First-principles data

Si(100)-p(2×2) (clean, buckled dimers), surface Si atom (bonded to 3 Si, and to I of the adsorbate; 0.4 Å below the adsorbate-free surface's top heavy atom; one of 2 alike) beside intact adsorbed HfI4, adsorption density 0.85 nm⁻² by r2SCAN+rVV10 => Si-Si bond length (min) 2.34 Å, longest Si-Si bond distance 2.40 Å, d(Si–I_ads) 2.57 Å